Computed values

crystal & symmetry & system & theory & remark & phonon-scattering resonance frequency f_res [THz] \\
\hline
3C-SiC & F-43m & K on C's site, charge +3 & PBEsol (partly with r²SCAN force constants) + T-matrix & not checked against measurements; the defect's scattering is probably a little low; a weak resonance can come from the cell's size; from a small supercell, whose images affect the defect strongly & 2.9 \\